Calculated properties

Calculations on the (001) surface of Mg2IrO4 [C2221] with r2SCAN yield a specific surface energy of 1.49 J/m².

With r2SCAN, we obtain for the (102) facet of Ta2WSn [P42/mmc] a specific surface energy of 2.57 J/m².

With r2SCAN, we obtain for the (11-20) facet of NdNiAl [P-62m] (spin-unpolarized) a specific surface energy of 1.28 J/m².

With r2SCAN, we obtain for the (105) facet of CaAs2S2F4 [I4/mmm] (remark: perhaps lowered by a distortion) a specific surface energy of 0.09 J/m².

Calculations on the (001) facet of CsBi5S8 [C2/m] with r2SCAN (remark: perhaps lowered by a distortion) yield a specific surface energy of 0.21 J/m².

With r2SCAN, we obtain for the (201) surface of Ni8Si2P [C2/m] (no spin) a specific surface energy of 1.95 J/m².

Calculations on the (1-11) facet of Be8Cd8Sn16SbP31 [P1] with r2SCAN (remark: may be polar) yield a specific surface energy of 0.85 J/m².

Calculations on the (10-13) facet of Y2ScS3 [P-3m1] with PBEsol yield a specific surface energy of 0.92 J/m².

Calculations on the (001) surface of Pd5Bi2 [C2/m] with r2SCAN yield a specific surface energy of 0.89 J/m².

Calculations on the (001) facet of Ca4ZnO5 [I4] with r2SCAN yield a specific surface energy of 0.77 J/m².

Calculations on the (11-1) facet of SrMg8Hg3S12 [P1] with r2SCAN yield a specific surface energy of 0.52 J/m².

Calculations on the (001) facet of Na2UTiO6 [P21/c] with r2SCAN yield a specific surface energy of 0.76 J/m².

With r2SCAN, we obtain for the (100) facet of SrMg8Zn4 [I4/mmm] a specific surface energy of 0.81 J/m².

Calculations on the (231) facet of AuZn4 [I4/m] with r2SCAN yield a specific surface energy of 0.70 J/m².

Calculations on the (210) facet of Zr4Re2N [Fd-3m] with r2SCAN yield a specific surface energy of 2.41 J/m².

With r2SCAN+U+rVV10, we obtain for the (100) facet of α-copper(II) metavanadate a specific surface energy of 0.84 J/m².